Computed values

[r2SCAN meta-GGA] AlB2-type MgB2 (space group P6/mmm), (10-11) surface, 10.6 Å film: surface energy = 1.91 J/m²
[r²SCAN+D3(BJ)] HfSn2S3Se3 (space group R3), neutral Hf vacancy, 36-atom cell: net spin moment of the cell = 4 μB, largest spin moment on one atom = 0.590 μB
[HSEsol] Hf2Zr2TaS10 (space group P-3m1), neutral H interstitial defect (H_{i}), 45-site supercell: density of states within about 0.4 eV of the Fermi level = 0.256 states/eV per atom
[HSE06 hybrid DFT] orthorhombic calcium titanium trioxide, Zr incorporated on the Ti sublattice (Zr_{Ti}), substituted fraction x = 1/8: calculated widest gap near the Fermi level = 4.016 eV, calculated gap between filled and empty levels = 4.016 eV; vs measured: undoped CaTiO3 (orthorhombic, Pnma): band gap = 3.6 eV
[HSE06 hybrid DFT] GeSi3C3Sn (space group C2), neutral Sn-on-Si antisite defect (Sn_{Si}) (next to 2 C), 32-site supercell: calculated widest gap near the Fermi level = 0.785 eV, calculated gap between filled and empty levels = 0.785 eV
[GGA-PBEsol] Sc4S (space group R-3m), N incorporated on the S sublattice (N_{S}), substituted fraction x = 1/7: density of states within about 0.4 eV of the Fermi level = 1.320 states/eV per atom
[BLYP] rocksalt indium monophosphide, Cl incorporated on the P sublattice (Cl_{P}), substituted fraction x = 1/16 (remark: doubtful: it includes the strain energy of another functional's geometry): substitution energy = -2.57 eV
[MACE-MPA-0 (machine-learned potential)] Mn2FePtNi4 (space group Cmmm) (remark: doubtful: it relaxed to a cell whose proportions differ from the given one's by over 8%): bulk modulus = 156 GPa
[HSE06 hybrid DFT] Sc3AuO6 (space group P-1): calculated band gap = 3.57 eV
[HSE03] URh2Ge2 (space group P4/nmm) (remark: not the ground state): calculated band gap = 0.00 eV; vs measured: URh2Ge2 (phase not stated): band gap = 0 eV (a metal, no gap)
[TM] Sb6SSe3Te5 (space group P1), neutral Te interstitial (Te_{i}), 30-atom cell, chemical potentials of the pure elements (remark: doubtful: it includes the strain energy of another functional's geometry): formation energy = 1.15 eV
[rVV10] GeS2 (germanium disulphide) (space group P4_2/nmc), Bi incorporated on the Ge sublattice (Bi_{Ge}), substituted fraction x = 1/8: substitution energy = 1.45 eV
[GGA-PBEsol] BaPdCuSb2 (space group P4/nmm): formation energy = -0.67 eV per atom
[HSE06 hybrid DFT] NbRuIr2 (space group P4/mmm), Ag substituting for Ir, 1 in 16: density of states within about 0.4 eV of the Fermi level = 0.443 states/eV per atom
[GGA-PBEsol] Nb3C (space group Pmmn): density of states within about 0.4 eV of the Fermi level = 0.573 states/eV per atom
[GGA-PBEsol] CsNaZnS2, thin (001)-oriented layer, around 8 Å in thickness, indices relative to the ordered structure's axes, outermost S exchanged for O: electron affinity = 1.66 eV
[HSE06 hybrid DFT] tetragonal barium molybdate(VI), Ag incorporated on the Mo sublattice (Ag_{Mo}), substituted fraction x = 1/4: calculated widest gap near the Fermi level = 1.609 eV, calculated gap between filled and empty levels = 1.609 eV, net spin moment of the cell = 3 μB, largest spin moment on one atom = 0.807 μB; vs measured: undoped BaMoO4 (scheelite, I41/a): optical gap = 4.5 eV (powder, ball-milled 5 h at 500 rpm, crystallite size 24 nm, UV-Vis absorption)
[PBEsol+D3(BJ)] KBiSe2 (space group R3m), (11-20) facet, 8.4 Å slab: ionization energy = 4.41 eV
[GGA-PBEsol] Ca2RuIr3Si4 (space group P-4m2), Fe substituting for Ru, 1 in 4: density of states within about 0.4 eV of the Fermi level = 0.481 states/eV per atom
[rSCAN] LaTlSeTe (space group R3m) (remark: doubtful: it includes the strain energy of another functional's geometry): formation energy = -1.50 eV per atom
[GGA-PBEsol] L12 Ni3Ge, Au incorporated on the Ni sublattice (Au_{Ni}), with 16.7% gold: density of states within about 0.4 eV of the Fermi level = 0.571 states/eV per atom
[HSE06 hybrid DFT] Ba2Se3 (space group Cmc2_1), (010) facet, 8.8 Å slab: calculated band gap = 2.37 eV
[B1WC] PbTi2O5 (space group Pmmn), neutral vacant Pb site (Va_{Pb}), 32-site supercell: calculated widest gap near the Fermi level = 2.083 eV, calculated gap between filled and empty levels = 2.083 eV
[HSE06 hybrid DFT] WTiO4 (space group I-4m2): density of states within about 0.4 eV of the Fermi level = 0.226 states/eV per atom
[PBEsol+D3(BJ)] Mg2ZnO3 (space group Cmc21) (remark: doubtful: it includes the strain energy of another functional's geometry): formation energy = -2.29 eV per atom
[B1WC] ZnSe (zinc monoselenide) (space group P4_2/mnm): median energy of the optical transitions = 6.249 eV
[HSE06 hybrid DFT] MgVGe (space group P4/nmm), (100) surface, 3.8 Å film: density of states within about 0.2 eV of the Fermi level = 0.647 states/eV per atom
[r2SCAN meta-GGA] La5SnGe2 (space group Fmmm), neutral O interstitial defect (O_{i}), 32-site supercell: density of states within about 0.4 eV of the Fermi level = 0.896 states/eV per atom
[HSE06 hybrid DFT] La2Y2Ge2O (space group I4/mmm), B substituting for O, 1 in 5 (remark: doubtful: the average over energy may be far from the value at the Fermi level itself, and can even change the other way): density of states within about 0.4 eV of the Fermi level = 0.541 states/eV per atom
[r2SCAN meta-GGA] CuZn2BSe4 (space group C2): volume = 19.7 Å³ per atom
[PET-OMat-S (machine-learned potential)] BaPtSi3 (space group I4mm), neutral Pt vacancy, 25-atom cell, from the pure elements: formation energy = 3.49 eV
[GGA-PBEsol] 15R-carborundum, Mo incorporated on the Si sublattice (Mo_{Si}) (site 5 of 5), with 5% molybdenum (remark: doubtful: the cell isn't fully relaxed): net spin moment of the cell = 1.75 μB, largest spin moment on one atom = 0.835 μB